DFT results

## HfGe4Bi5 (Pm)
r2SCAN+rVV10 results
energy of formation: -0.06 eV per atom

## Zr-Au-Al compound ZrAu2Al2 (Pbcm)
r²SCAN results
energy of formation: -0.58 eV per atom

## Cu2Ge3O8 (C2/m)
r2SCAN+U results
energy of formation: -1.52 eV per atom

## Ti2GeO5 (P21/c)
r2SCAN+U results
energy of formation: -2.80 eV per atom

## vanadium zinc carbide (VZnC) (I4/mmm)
r²SCAN results
energy of formation: -0.21 eV per atom

## Li2Se2O7 (P-1)
HSE results
energy of formation: -1.08 eV per atom

## lead carbide (Pb7C2) (R-3m)
r²SCAN results
energy of formation: 0.71 eV per atom

## Mn-Pt compound Mn3Pt (P63/mmc)
r²SCAN results
energy of formation: -0.46 eV per atom

## WOI2 (R-3)
r2SCAN+rVV10 results
energy of formation: -0.81 eV per atom

## Ca-Nd-Co compound CaNdCo3 (Cmc21)
r²SCAN results
energy of formation: 0.04 eV per atom

## InCr2BS6 (C2/m)
r2SCAN+rVV10 results
energy of formation: -0.83 eV per atom

## Ni2O(SO4) (I41/amd)
HSE results
energy of formation: -1.43 eV per atom